When a cluster of 3 Ag atoms on Si(111) with each top Si atom bonded to one CH3 (most stable cluster geometry obtained, surface reaction not included) is calculated with r2SCAN+rVV10 (remark: this method missed its lab check; may include a change of the surface itself), the detachment energy of one atom to an isolated adatom is 1.04 eV. When nickel cluster containing 3 atoms on alpha-cristobalite SiO2(101), single silanol density 4.9 per nm² (most stable cluster geometry obtained, surface reaction not included) is calculated with r2SCAN+rVV10 (remark: this method missed its lab check; may include a change of the surface itself; rests on an intact structure that is metastable against reacting with the surface; the flat form isn't level), the detachment energy of one atom to an isolated adatom is 1.58 eV. When W_5 cluster on TiN(111) with NH at 100% of the next-layer N sites (most stable cluster geometry obtained, surface reaction not included) is calculated with r2SCAN+rVV10 (remark: this method missed its lab check; a larger cell may hold a lower, longer shape; rests on an intact structure that is metastable against reacting with the surface; an idealized termination), the detachment energy of one atom to an isolated adatom is 0.48 eV.